First-principles data

With DD-r²SCANH, we obtain for LaAuO2 in R-3m a computed VBM–CBM gap of 4.48 eV.

Calculations on CdRu2Y3 in P4/mmm (in the Y3Ru2In lattice) with GAM yield a computed VBM–CBM gap of 0.00 eV.

Calculations on MgCd3S3Se in P3m1 (at 2 GPa) with LDA yield a computed VBM–CBM gap of 1.00 eV.

Calculations on SnCdTeO6 in P312 (in the CdGeTeO6 lattice) with PBEsol yield a computed VBM–CBM gap of 1.90 eV.

With HSE06, we obtain for MgAgSe2O6 in C2/m a computed VBM–CBM gap of 0.00 eV.

Calculations on PbZr2Ba3O9 in P-3m1 ((0001) plane strained biaxially by -2.25%) with r2SCAN yield a computed VBM–CBM gap of 3.60 eV.

As measured, BeSe (F-43m) has a band gap of 4.3 eV (adamantine, 300 K). Calculations on zinc-blende BeSe in F-43m with GW (G0W0 from r²SCAN) yield a computed VBM–CBM gap of 3.95 eV.

With PBEsol0, we obtain for ordered PbS0.6Se0.4 in R-3m a computed VBM–CBM gap of 1.11 eV.